Calculated properties

Task: estimate the CCSD(T)//ωB97X-D3(BJ) result for the gas-phase dissociative electron attachment e⁻ + RuMe3 → RuMe2⁻ + CH3 (remark: not checked against measurements; a ground state's spin is unsure).
Answer: thermochemical threshold at 0 K 1.36 eV

Q: What does r2SCAN+rVV10 give for polar orthorhombic Hf₀.₅Zr₀.₅O₂ (space group Pca2_1) with 3.12% of the cations replaced by Ta and 1.56% of the anions replaced by N (cell and ions relaxed to zero stress, single Zr₁₆Hf₁₅TaO₆₃N SQS cell, single-domain state, 1 along the long axis, 3 along P measured from the fluorite phase) (remark: not checked against measurements)?
A: The piezoelectric strain constant d33 is -2.1 pm/V, the piezoelectric strain constant d31 is -2.9 pm/V, the piezoelectric strain constant d32 is -2.4 pm/V, the piezoelectric strain constant d15 is -2.9 pm/V, the piezoelectric strain constant d24 is 7.7 pm/V and the d33,f with in-plane substrate clamping, along c is -3.75 pm/V.

Q: What does ωB97M-V/SMD//B3LYP-D4 give for the aqueous oxidation of the Si-Si bond of SiH(GeH3)2-SiH3 (a cluster model of SiGe) by HO2⁻ (3 further explicit waters, etchant at 1 mol/L, multistep oxidation) (remark: this method missed its lab check)?
A: The gas-phase electronic contribution to ΔG‡ at 25 °C is -85.3 kJ/mol, the continuum solvation contribution to ΔG‡ at 25 °C is 78.5 kJ/mol, the ZPE correction to the activation free energy at 25 °C is 6.8 kJ/mol, the thermal enthalpy contribution to the Gibbs free energy of activation at 25 °C is 0.0 kJ/mol and the −TΔ‡S (25 °C) is 55.6 kJ/mol.

Q: What does transition-state theory on optB88-vdW//r2SCAN+rVV10 give for the reaction O-H* + HfCp(NMe2)3 → O-Hf(C5H5)(NMe2)2* + HNMe2 (HfCp(NMe2)3 = (cyclopentadienyl)tris(dimethylamido)hafnium) at a full inhibitor layer of trimethoxy(phenyl)silane (bound by SiPh(OMe)3 + H* → SiC8H11O2* + CH4O; 2.1 per nm²) on amorphous SiO2 with 4.1 OH per nm² (1.45 nm² cell, gas at 10 Pa) (remark: not checked against measurements; an unconfirmed saddle; one patch of a glass that a learned potential made; the slab has a lower form; with estimated vibrations)?
A: The Arrhenius activation energy for reaction from the adsorbed state (250 °C) is 1.07 eV, the lg(k/s⁻¹) for the reaction starting from the adsorbed state, 250 °C is -1.7, the log10 of the back-reaction rate constant in s⁻¹ at 250 °C is 10.6 and the log10 of the reactive sticking coefficient at 250 °C is -12.2.

Q: What does optB88-vdW give for AsH3 adsorbed on bare C54-TiSi2(001) (coverage 0.64 per nm², intact) (remark: the thin slab distorts; the surface is metastable, as it has a lower form; at best metastable, as a reacted form is lower in r2SCAN+rVV10)?
A: The shortest As_ads–Ti_surf bond distance is 2.70 Å.

Q: What does r2SCAN on r2SCAN+rVV10 geometries give for an Al_Hf + V_O complex at the (100)-plane 180° domain wall in Pca2₁ orthorhombic HfO₂ (tetragonal mode preserved across the wall, polar layers in registry, charge state +1, defect pair at (0, 0, 0) and (0.25, -0.25, -0.25) in the nonpolar parent cell, 3-fold coordinated O site, one pair per 51 Å² of wall, wall motion with O remaining inside its cation tetrahedron) (remark: not checked against measurements; depends on the cell's width)?
A: The ΔE‡ for motion of the undefected domain wall, same area of wall is 0.321 eV.

Task: estimate the r2SCAN+rVV10 result for wurtzite AlN with Mg on 12.5% of the cation sites and Zr on 12.5% of the cation sites, with the dopants confined to every second basal plane (stress-free, Al36Mg6Zr6N48 cell) (remark: not checked against measurements).
Answer: a lattice parameter 3.199 Å and cell length c 5.065 Å

Q: What does LAK give for L1₂-ordered Pt₃Ag (r2SCAN-relaxed structure)?
A: The resistivity–mean free path product, constant-λ approximation is 7.12 ×10⁻¹⁶ Ω m².

Task: estimate the BEEF-vdW on rescaled rev-vdW-DF2 geometries result for Mg in place of one Ta atom in the top plane of the Ta(110) surface (remark: the same calculation in rev-vdW-DF2 missed its lab check on pure metals).
Answer: ΔE_sub (Mg from Mg(s), Ta to Ta(s)) -0.07 eV and segregation energy ΔE_seg referenced to a like site 4.6 Å beneath the surface (negative values favour this site) -1.14 eV

Q: What does ωB97X-D3(BJ) give for gaseous B(O)Me⁺ (doublet, cation of: methyloxoboron)?
A: The distance between the boron and oxygen atoms is 1.311 Å, the distance between the boron and carbon atoms is 1.479 Å and the ∠C–B–O is 179 °.

Task: estimate the PBE0-D3(BJ)//ωB97X-D3(BJ) result for the gas-phase silylation In(CH3)3 + SiH2Cl2 → In(SiHCl2)(CH3)2 + CH4 (remark: not checked against measurements).
Answer: heat of reaction ΔH at 298 K -60.6 kJ/mol

Q: What does r²SCAN give for an O atom (bonded to 2 In and 1 Ga; 1.93 Å from the defect) at an O vacancy (charge 0; the missing O was bonded to 2 In and 1 Ga; nearest metals Ga at 1.2 Å, In at 1.8 Å, In at 2.6 Å, Ga at 3.3 Å and Zn at 3.6 Å) in low-density amorphous InGaZnO₄ (5.53 g/cm³) (remark: such values missed their lab check; a learned potential made the glass)?
A: The ¹⁷O NMR quadrupolar coupling parameter C_Q is 5.64 MHz and the η_Q is 0.51.

Task: estimate the LDA on r2SCAN+rVV10 geometries result for an isolated slab with 5 metal-atom layers built from bulk ferroelectric Pca21 Hf₀.₅Zr₀.₅O₂ in the (111) orientation (polar axis c, Hf and Zr in alternate planes, with 1 × (O²⁻ added on the positive face and O²⁻ taken off on the negative face) per 45 Å² cell) (remark: not checked against measurements; includes the effect of the field from its faces' net charge; it may have no barrier to the lower form; only metastable).
Answer: slab energy in excess of the bulk crystal divided by the total area of both surfaces 1.810 J m-2, energy with respect to the bulk monoclinic (P21/c) phase 555.9 meV per cation and per-pair energy of adding charges to the surfaces of the bare film (negative means energetically favourable) 1.243 eV

Task: estimate the B3LYP-D4/C-PCM result for the rupture of the Ta–N linkage of TaO(OH)₂-NHTaO(OH)₂, a molecular model of the oxidised tantalum nitride surface, by the F⁻ anion in aqueous medium (3 extra explicit H2O, [etchant] = 1 M, incoming ligand coordinates to the metal first) (remark: this method missed its lab check; the metal has fewer neighbors than in many solids, so may react far more easily than its film; the metal may hold too few waters; ωB97M-V's barriers on metals are below measured ones; forms with a further bridge, which can be much lower, were left out).
Answer: G(top) − G(bottom) at 25 °C for the two points that set the ωB97M-V barrier 38.1 kJ/mol

Task: estimate the r2SCAN molecular dynamics result for a recoiling O atom in HfO2 (monoclinic baddeleyite structure, axes a < b < c, β = 99°, bonded to 4 Hf, 192-atom cell at 0 K, kicked along [0.17 -1 0.28], 30° from pointing at a bonded neighbour, on a line that passes 1.1 Å from the Hf atom 1.9 Å ahead, one trajectory after a recoil of 35.7 eV).
Answer: kinetic energy of the primary knock-on atom at 27.34 fs 0.14 eV, kinetic energy of the primary knock-on atom at 41.64 fs 2.06 eV, kinetic energy of the primary knock-on atom at 61.53 fs 1.19 eV, kinetic energy of the primary knock-on atom at 93.53 fs 0.37 eV, kinetic energy of the primary knock-on atom at 139.62 fs 0.62 eV and kinetic energy of the primary knock-on atom at 208.91 fs 0.16 eV

Task: estimate the DLPNO-CCSD(T)/CBS//B3LYP-D4 plus ωB97M-V/SMD solvation result for the cleavage of the Si-Si bond in the silicon model cluster SiH(SiH₃)₂-SiH₃ by HF assisted by a second HF in water (3 more waters included explicitly, 1 mol dm⁻³ etchant with its components already associated, proceeds associatively) (remark: this method missed its lab check).
Answer: overall free-energy barrier ΔG‡ (25 °C, largest climb from the reactants or any earlier minimum) 148.9 kJ/mol and log10 of the per-bond transition state theory rate in s⁻¹ at 25 °C with 1 M preformed etchant complex -13.3

Task: estimate the RPBE//rev-vdW-DF2 result for the reaction cyclo[CH(SiH)CHCHCHCH]* → (Cp)* + SiH* on Sc/Si-terminated ScSi(010) (axes c < a < b) (remark: the program warned about an electronic state; the saddle has no imaginary mode on a rigid slab).
Answer: activation barrier relative to the adsorbed reactant 0.26 eV

Task: estimate the r2SCAN with HSE06 band edges result for Pt on Zr's site in monoclinic ZrO2 (P21/c) (remark: the carriers may be the host's own; a charge may not be stable).
Answer: maximum stable charge state 2 e

Q: What does optB88-vdW//rev-vdW-DF2 give for the reaction Ti(N(CH3)2)2Cl2* + AlH2* → Ti(N(CH3)2)2Cl* + AlH2Cl* on Al-terminated γ-TiAl(110) (remark: this method puts whole depositions too far uphill; a bond is so stretched that an adsorbate may be little more than its pieces)?
A: The energy of reaction with all species adsorbed separately is -0.19 eV.

Q: What does transition-state theory on rev-vdW-DF2//r2SCAN+rVV10 give for the reaction [C2H5O]* + Ru(PhEt)(Et-chd) → [C2H5O]Ru(PhEt)* + Et-chd (Ru(PhEt)(Et-chd) = (1-ethyl-1,4-cyclohexadiene)(ethylbenzene)ruthenium) at a full inhibitor layer of ethanol (bound by EtOH → C2H5O* + ½ H2; 6.7 per nm²), less one molecule per cell, on bare TiN(100) (1.78 nm² cell, gas at 10 Pa) (remark: not checked against measurements; from a constrained structure, not a true saddle; its electronic state is in doubt; with estimated vibrations)?
A: The Arrhenius activation energy for reaction from the adsorbed state (250 °C) is 4.25 eV and the lg(k/s⁻¹) for the reaction starting from the adsorbed state, 250 °C is -27.0.

Task: estimate the RPBE result for a substitutional Pd impurity in face-centered cubic Pt (remark: the same calculation in PBEsol missed its lab check).
Answer: diagonal component of the isotropic elastic dipole tensor, P_11 = P_22 = P_33 (positive for lattice expansion) -0.6 eV

Q: What does r²SCAN give for a Zn atom (bonded to 4 O; 2.45 Å from the defect) at an O vacancy (charge 0; the missing O was bonded to 1 In and 3 Zn; nearest metals In at 1.5 Å, Zn at 1.7 Å, Zn at 2.4 Å, Zn at 2.4 Å and In at 3.4 Å) in amorphous In-Zn oxide (In:Zn = 1:1) (remark: such values missed their lab check; a learned potential made the glass)?
A: The zinc-67 quadrupolar coupling C_Q is 29.3 MHz and the η_Q is 0.79.

Q: What does rev-vdW-DF2 give for the formation of adsorbed EtCp and SiI from adsorbed cyclo[C(CH₂CH₃)(SiI)CHCHCHCH] on CsCl-type RuSi(110) terminated by both ruthenium and silicon?
A: The carbon-silicon distance in the activated complex (bond being broken) is 2.57 Å, the rigid-slab imaginary frequency at the first-order saddle point, given as a positive number is 153 1/cm, the Q_ads^TS (Bader, net) is 0.04 e and the ZPE correction to the forward barrier is -0.05 eV.

Task: estimate the r2SCAN+rVV10 result for the etch step (*Ge)2(*GeH)GeF + HF(g) + H2O(g) → (*Ge)2GeF2 + *GeH2 + H2O(g) (HF breaking the Ge-Ge dimer bond, with H2O as the proton's relay) on H-terminated Ge(100)-(2×1) (one H per dimer atom) (periodic slab with a lateral area of 1.28 nm²) (remark: this method missed its lab check on barriers).
Answer: E_act (adsorbed reactants → TS) 1.23 eV, barrier height relative to the separated reactants 0.24 eV and transition-state energy relative to the adsorbed products 1.26 eV